Computed values

ωB97M-V//ωB97X-D3(BJ) gives gaseous Mn(iPr-amd) (name: (N,N'-diisopropylacetamidinato)manganese) a Mn 4s character of the added electron's orbital in the geometry-optimised anion of 68 %, a Mn 3d character of the added electron's orbital in the geometry-optimised anion of 7 %, a proportion of the added electron's orbital lying outside the occupied shells of the free atoms at the optimized anion geometry of 17 % and an rms radius of the anion orbital holding the extra electron after geometry relaxation of 2.6 Å.
ωB97M-V//ωB97X-D3(BJ) gives gaseous MnBr (name: manganese monobromide) a Mn 4s character of the added electron's orbital in the geometry-optimised anion of 79 %, a Mn 3d character of the added electron's orbital in the geometry-optimised anion of 7 %, a Br 4p character of the added electron's orbital in the geometry-optimised anion of 6 %, a proportion of the added electron's orbital lying outside the occupied shells of the free atoms at the optimized anion geometry of 7 % and an rms radius of the anion orbital holding the extra electron after geometry relaxation of 2.2 Å.